DFT results

When the Fm-3m RbCl(100)/Pm-3m CsPbF3(100) interface is calculated with r²SCAN+rVV10, the work of separation (WoS) is 0.419 J/m², the minimum interfacial distance is 2.79 angstrom and the potential step due to the interface dipole is 0.880 eV.
When the (11-21) surface of YMgPt in P-62m is calculated with r2SCAN meta-GGA, the E_surf is 1.1 J/m².
When the In0.3125Ga0.6875As0.75Sb0.25/Al0.5Ga0.5As0.25Sb0.75 interface, coherently strained to (001)-oriented InP is calculated with HSE06 + spin-orbit coupling, the CBM of Al0.5Ga0.5As0.25Sb0.75 relative to In0.3125Ga0.6875As0.75Sb0.25 is 0.832 eV, the VBM of In0.3125Ga0.6875As0.75Sb0.25 relative to Al0.5Ga0.5As0.25Sb0.75 is -0.142 eV, the calculated band gap Eg of In0.3125Ga0.6875As0.75Sb0.25 is 0.495 eV and the calculated band gap Eg of Al0.5Ga0.5As0.25Sb0.75 is 1.19 eV.
When the I-4 Zr3Te(110)/Pnma YScO3(001) interface is calculated with r²SCAN+rVV10, the minimum interfacial distance is 2.03 angstrom and the potential step due to the interface dipole is 1.27 eV.
When the Fd-3m Ge(100)/Pa-3 RuS2(100) interface is calculated with r²SCAN+rVV10, the work of separation (WoS) is 1.55 J/m², the minimum interfacial distance is 2.46 angstrom and the potential step due to the interface dipole is -0.389 eV.
We ran r2SCAN meta-GGA on Ta2FeCoSb2 in P-4m2 (remark: the magnetic order is undecided) and found that its maximum local magnetic moment is 0.42 Bohr magnetons, its Js is 0.06 T, its absolute value of the spin polarization at EF is 17 % and its min(E_non-FM) − EFM is 3 meV per magnetic atom.
When I4/mmm TaNi2(001) on P63mc GaN(10-10) is calculated with r²SCAN+rVV10, the minimum interfacial distance is 1.87 angstrom and the potential step due to the interface dipole is 0.600 eV.
We ran HSE06 + spin-orbit coupling on the GaAsSb (43.75% Sb)/In0.5Al0.25Ga0.25P interface, coherently strained to (001)-oriented GaAs and found that its CBM of In0.5Al0.25Ga0.25P relative to GaAs0.5625Sb0.4375 is 0.146 eV, its VBM of GaAs0.5625Sb0.4375 relative to In0.5Al0.25Ga0.25P is 1.19 eV, its calculated band gap Eg of GaAs0.5625Sb0.4375 is 0.866 eV and its calculated band gap Eg of In0.5Al0.25Ga0.25P is 2.20 eV.
When the F-43m GaSb(110)/I4/mcm RbN3(100) heterojunction, coincidence cell 2 is calculated with r²SCAN+rVV10 with HSE06 band edges, the VBM of GaSb relative to RbN3 is 3.39 eV and the CBM of GaSb relative to RbN3 is -1.56 eV.
When IrGe on top of InGaAs2(001) is calculated with r2SCAN meta-GGA, the interfacial energy per unit area (γ_int) is 0.920 J/m².
When Fm-3m LiCl(100) on 4H SiC(11-20) is calculated with r²SCAN+rVV10 with HSE06 band edges, the VBM of LiCl relative to SiC is -3.32 eV and the CBM of LiCl relative to SiC is 1.43 eV.
When monolayer MoSSe (Se side down) on Sc(0001) is calculated with r²SCAN+rVV10 with HSE06 band edges (remark: the sheet didn't stay whole; this method failed a lab check: a barrier's change between two contacts, against spectra), the electron Schottky barrier is 0.663 eV and the hole Schottky barrier is 1.28 eV.
When the F-43m InSb(110)/Pnma PbBr2(101) interface, coincidence cell 2 is calculated with r²SCAN+rVV10, the work of separation (WoS) is 0.498 J/m², the minimum interfacial distance is 2.85 angstrom and the potential step due to the interface dipole is 0.0555 eV.
We ran r²SCAN+rVV10 with HSE06 band edges on Im-3m Fe(110) on Fd-3m ZnAl2O4(110), fit 2 (remark: this method failed a lab check: a barrier's change between two metals on one substrate) and found that its electron Schottky barrier is 2.33 eV and its hole Schottky barrier is 3.71 eV.
We ran r²SCAN+rVV10 on Fm-3m NaBr(100) on P212121 BaGeO3(001) and found that its work of separation (WoS) is 0.374 J/m², its minimum interfacial distance is 2.28 angstrom and its potential step due to the interface dipole is 0.832 eV.
We ran r2SCAN meta-GGA on a (01-13) slab of V4N in P3121, No. 152 and found that its workfunction is 4.1 eV.
We ran r²SCAN+rVV10 on the Fm-3m Na2S(111)/Fm-3m Be2C(111) interface and found that its work of separation (WoS) is 0.335 J/m², its minimum interfacial distance is 2.33 angstrom and its potential step due to the interface dipole is -1.37 eV.
We ran r²SCAN+rVV10 with HSE06 band edges on the Fm-3m KF(100)/C2/c CaGa4O7(110) heterojunction and found that its VBM of KF relative to CaGa4O7 is -2.52 eV and its CBM of KF relative to CaGa4O7 is 1.40 eV.
When the P63/mmc Ho(10-10)/Fm-3m MgO(100) interface, coincidence cell 2 is calculated with r²SCAN+rVV10, the minimum interfacial distance is 2.27 angstrom and the potential step due to the interface dipole is 2.05 eV.
When the F-43m InP(110)/Cmc21 BaZnF4(010) interface is calculated with r²SCAN+rVV10, the work of separation (WoS) is 0.701 J/m², the minimum interfacial distance is 2.33 angstrom and the potential step due to the interface dipole is 1.09 eV.
When ZrNb2AlC2 in P63/mmc, No. 194 is calculated with r2SCAN meta-GGA, the ΔEf is -0.7 eV/atom.
When a Mo0.75W0.25Se2/WS2 van der Waals heterostructure is calculated with HSE06 with r²SCAN's spin-orbit shift, the calculated band gap Eg of WS2 is 2.04 eV and the calculated band gap Eg of Mo0.75W0.25Se2 is 1.78 eV.
We ran r²SCAN+rVV10 on the F-43m AlP(110)/Pnma Sr2Sn(100) interface, coincidence cell 2 and found that its work of separation (WoS) is 1.08 J/m², its minimum interfacial distance is 2.67 angstrom and its potential step due to the interface dipole is 2.32 eV.
When the P42/mnm IrO2(110)/Fm-3m ZrN(100) interface is calculated with r²SCAN+rVV10, the work of separation (WoS) is 4.15 J/m², the minimum interfacial distance is 1.98 angstrom and the contact potential difference V_CPD is 3.98 eV.